Calculated properties

## La2Au8InAg (space group P-4m2, no. 115), superlattice period 2 + 2
r2SCAN results
density of states within about 0.4 eV of the Fermi level: 0.411 states/eV per atom

## Zn4S2SeTe (space group P-4m2)
AM05 results
formation energy: -0.5 eV per atom